DFT results

formula	space group	case	functional	remark	result	measured
CCdFKO$_{3}$	P-6m2, no. 187	-	DFT (PBE)	doubtful	hole conductivity effective mass (directional harmonic mean) 5.556 m₀	-
β-cristobalite silica	Fd-3m, no. 227	-	DFT (PBEsol)	-	average high-frequency dielectric constant 2.091; n$_{∞}$ (orientational average) 1.446; birefringence (n$_{e}$ − n$_{o}$) 0.000	refractive index = 1.479 (high cristobalite (cubic), at 589 nm); SiO2 (amorphous): electronic permittivity = 2.15 (high-frequency dielectric constant); SiO2 (quartz, P3121): size of the birefringence = 0.009 (amethyst quartz)
HfSiO4	Cmmm	-	WC	-	average electron effective mass 0.53 m₀	-
Al$_{3}$O$_{6}$Sc	P-3m1, no. 164	at 8 GPa	TPSS	-	calculated VBM–CBM gap 4.3 eV	-
FeSi-type osmium monosilicide	P2$_{1}$3, no. 198	-	DFT (PBEsol)	without LO-TO splitting	highest optical phonon frequency at Γ 477 cm-1	-
GeO$_{6}$SnZn$_{2}$	C2/m, no. 12	+1% uniaxial strain along [001]	DFT (r2SCAN)	-	largest Ge–ligand distance in the first coordination shell 1.982 Å; average transverse strain -0.139 %	-
FeO$_{6}$RuSb$_{2}$	Pmm2, no. 25	-	MACE-MPA-0 (machine-learned potential)	-	lowest zone-centre optic mode frequency (negative when imaginary) -180.1 cm-1	-
Cs2Te3	Cmc21	-	DFT (r2SCAN)	-	largest Cs–ligand distance in the first coordination shell 4.154 Å	-
rock-salt indium monotelluride	-	-3% uniaxial strain along [001]	DFT (PBE)	-	DOS near E$_{F}$ (about ±0.2 eV) 0.498 states/eV per atom; mean Fermi velocity ⟨v$_{F}$⟩ 8.926 10⁵ m/s; σ (uniaxial, tension positive) -2.334 GPa	-
silicon carbide (SiC)	P3m1, no. 156	-	MACE-MPA-0 (machine-learned potential)	doubtful: it relaxed to a cell whose proportions differ from the given one's by over 8%	formation enthalpy 0.4 eV atom⁻¹	SiC (phase not stated): formation enthalpy = -66.2 kJ/mol (298 K)
Mn3Co3Pt2	P4mm	+2.4% uniaxial strain along [110], other dimensions held	DFT-LDA	not the ground state	magnetic moment 2.0 μB per atom	-
ordered GeS$_{0.5}$Se$_{0.5}$	-	atomically thin sheet, +0.5% biaxial strain in its plane	DFT (PBEsol)	-	lowest zone-centre optic mode frequency (negative when imaginary) 74.68 cm-1	-
tetragonal lead titanate	-	-0.75% uniaxial strain along [001]	PBE0	-	calculated VBM–CBM gap 3.9 eV	-
O$_{4}$Sn$_{3}$Zn	I4mm, no. 107	-1% uniaxial strain along [001]	PBE+U+D3(BJ)-ATM	-	calculated VBM–CBM gap 1.3 eV	-
IrO$_{4}$Ti	Cmmm, no. 65	+5.4% shear strain between [010] and [100]	DFT (PBE)	-	nearest-neighbor distance averaged over all atoms 1.989 Å; shortest O–X distance (X in the first shell) 1.987 Å; largest O–ligand distance in the first coordination shell 2.001 Å	-
Ti2N2O	Cmc21	+1% uniaxial strain along [100]	LDA+U	doubtful	hole conductivity effective mass (directional harmonic mean) 2.061 m₀	-
ScInAl2O6	R3	-3% biaxial strain in the (0001) plane	DFT (PBEsol)	-	ε$_{⊥}$ (normal to the (0001) plane) 2.436 %	-
SrCaScReO6	F-43m	-	vdW-DF2	-	magnetic moment 0.1 μB per atom	-
cesium germanium iodide (CsGeI$_{3}$)	P4/mbm, no. 127	on the lattice of CsSnI3	DFT (PBE)	-	nearest-neighbor distance averaged over all atoms 3.364 Å; average of the 6 shortest interatomic distances from the Ge site 3.132 Å	-
ordered Cd$_{0.8}$Hg$_{0.2}$Se	I-4m2, no. 119	+1% biaxial strain in the (100) plane	r²SCAN+rVV10	-	calculated min. direct gap 0.502 eV	-
CrS$_{4}$Ta	P-6m2, no. 187	at 0.5 GPa	rev-vdW-DF2	-	ΔV/V -1.095 %	-
ordered W$_{0.5}$Mo$_{0.5}$N	Pnnm, no. 58	-	DFT (PBE)	-	cell parameter a 4.950 Å; length of lattice vector b 5.749 Å; cell length c 2.855 Å; crystal density 12.58 g cm⁻³; nearest-neighbor distance averaged over all atoms 2.183 Å; shortest Mo–X distance (X in the first shell) 2.183 Å	-
HgPbS$_{2}$	P-4m2, no. 115	-	RPBE	-	calculated min. direct gap 1.110 eV	-
Cu2PI	R-3m	-	PET-OMat-S (machine-learned potential)	-	K$_{0}$ 61 GPa	-
PbTiN2	P4/nmm	-	PET-OMAD-S (machine-learned potential)	without LO-TO splitting	highest optical phonon frequency at Γ 673 cm-1	-
Ge$_{4}$PbV$_{3}$	Amm2, no. 38	-	SevenNet-0 (machine-learned potential)	doubtful: it relaxed to a cell whose proportions differ from the given one's by over 8%	lowest zone-centre optic mode frequency (negative when imaginary) -68.91 cm-1	-
CHf$_{2}$N$_{2}$V	Imm2, no. 44	-4.5% biaxial strain in the (010) plane	DFT (r2SCAN)	not the ground state; doubtful	largest Hf–ligand distance in the first coordination shell 2.280 Å; ε$_{⊥}$ (normal to the (010) plane) 2.244 %	-
CdHgSSe	Pmm2	-	DFT (r2SCAN)	doubtful: it includes the strain energy of another functional's geometry	formation enthalpy -0.5 eV atom⁻¹	-
ordered Ta$_{0.125}$Nb$_{0.875}$N	Pmm2, no. 25	+1.5% uniaxial strain along [010]	DFT (r2SCAN)	-	largest Ta–ligand distance in the first coordination shell 2.212 Å; average transverse strain -0.280 %	-
B$_{4}$Ir$_{6}$LaLu	P6/mmm, no. 191	+3% uniaxial strain along [0001], other dimensions held	DFT (PBE)	doubtful	elastic strain energy 13.04 meV/atom	-
MgW	Cmmm, no. 65	-1% biaxial strain in the (010) plane	DFT (r2SCAN)	-	DOS near E$_{F}$ (about ±0.2 eV) 0.500 states/eV per atom	-
YAlO3	R32	at 8 GPa	hybrid DFT (HSE06)	-	calculated min. direct gap 6.116 eV	-